Calculated properties

orthorhombic Ba₁₆HgPt₇O₂₄ in Cmmm
functional: HSE06
total magnetic moment per atom: 0.00 μB/atom